Computed values

PdCd₃ in I4/mmm, #139 | optB88-vdW | theoretical energy gap 0.00 eV
Mo₂YLaN₆ in Amm2, #38 | PBEsol | transverse acoustic velocity v_T in polycrystalline form 3.260 km/s | θ_D from the mean sound velocity 449.7 K